First-principles data

Crystal & Space group & Case & Theory & Result \\
\hline
LiNbO2 & P63/mmc & +0.75% biaxial strain in the (0001) plane & DFT (LDA) & strain energy E$_s$ 1.738 meV atom⁻¹; avg. in-plane stress (+ = tension) 4.258 GPa \\
hafnon (HfSiO$_4$) & - & - & HSE06@PBE & theoretical minimum direct band gap 7.832 eV \\